Within r²SCAN+rVV10, CaHfO2(OH)2 (space group P21212) is found to have a volume of 11 Å³/atom.